Calculated properties

1. L21 TaCo2Al, Ir on the Co site (Ir_Co), 1 of 16 replaced: DFT-PBEsol density of states within about 0.4 eV of the Fermi energy 0.596 states/eV per atom, spin polarization P close to the Fermi level -11.89 %, total spin moment per cell 14.62 Bohr magnetons, largest single-site spin moment (m_max) 1.039 Bohr magnetons
2. K-Na-Au-Bi compound K3NaAu2Bi2 (Pm, no. 6): DFT-PBEsol (remark: doubtful) low-frequency dielectric constant 19
3. Ca5Ir3O12 (P-62m): SevenNet-l3i5 (machine-learned potential) G_VRH 54.46 GPa, VRH Young's modulus 139.8 GPa, elastic stiffness constant C11 163.8 GPa, elastic stiffness constant C12 73.20 GPa, elastic stiffness constant C13 58.00 GPa, elastic stiffness constant C33 283.0 GPa
4. Li3BaNb4O12 (lithium barium niobium oxide) (Im-3, no. 204), neutral C interstitial (C_i), supercell of 40 atoms: DFT-r2SCAN maximum displacement of a host atom from its unrelaxed position 1.239 Å
5. Zr-Ru-Ga compound Zr3Ru4Ga (R-3m, no. 166), neutral Ga-on-Ru antisite defect (Ga_Ru) (14-fold site), 32-atom supercell, referenced to the pure elements: DFT-HSE06 (remark: doubtful: it includes the strain energy of another functional's geometry) E_f 0.7 eV
6. Cd4ZnHgS3Te3 (Cm): Stillinger-Weber (force field) cell volume per atom 28 Å^3/atom
7. rutile GeO2 (P42/mnm), V substituting for Ge, 1 in 8: DFT-HSE06 calculated maximum gap around the Fermi energy 3.238 eV, calculated occupied-unoccupied gap 3.238 eV, total spin moment per cell 1 Bohr magnetons, largest single-site spin moment (m_max) 1.001 Bohr magnetons; vs observed: undoped GeO2 (rutile, P42/mnm): band gap = 4.68 eV
8. KHoS2 (R-3m), (11-20) surface, 4.0 Å film: DFT-r2SCAN (remark: not the ground state) magnetic moment per atom 1.0 μ_B/atom
9. Sc-Fe-Ir-Rh compound ScFeIrRh (F-43m, no. 216), (1 1 0)-oriented surface, thickness t = 8.7 Å: BLYP vacuum work function 3.5 eV
10. InGaAl2P4 (indium gallium aluminum phosphide) (P-4m2, no. 115), Cd on the Al site (Cd_Al) (site 3 of 3), 1 of 8 replaced: DFT-r2SCAN substitution energy 2.1 eV
11. SnHfSi2O7 (C2, no. 5), B on the Si site (B_Si), B doping level: 16.7%: DFT-HSE06 calculated maximum gap around the Fermi energy 1.933 eV, calculated occupied-unoccupied gap 1.512 eV, total spin moment per cell 1 Bohr magnetons, largest single-site spin moment (m_max) 0.234 Bohr magnetons
12. RhBiS2 (rhodium bismuth sulfide) (R-3m, no. 166), Se on the S site (Se_S), 1 of 14 replaced: DFT-HSE06 density of states within about 0.4 eV of the Fermi energy 0.124 states/eV per atom
13. DyAlO3 (Pnma), (001) surface, 5.2 Å film: DFT-PBEsol surface energy per unit area 1.4 J/m2
14. CoNiB (Fdd2), (010) surface, 4.6 Å film: DFT-r2SCAN density of states within about 0.2 eV of the Fermi energy 0.700 states/eV per atom, spin polarization P close to the Fermi level -23.32 %, largest single-site spin moment (m_max) 1.136 Bohr magnetons
15. Pt-Ni compound PtNi3 (C2/m, no. 12), (0 1 0)-oriented surface, thickness t = 3.9 Å: DFT-r2SCAN density of states within about 0.2 eV of the Fermi energy 1.147 states/eV per atom, spin polarization P close to the Fermi level -75.40 %, largest single-site spin moment (m_max) 0.939 Bohr magnetons
16. YScTi2O7 (C2), N substituting for O (site 3 of 4), 4.76% N: DFT-HSE06 (remark: doubtful) calculated maximum gap around the Fermi energy 2.223 eV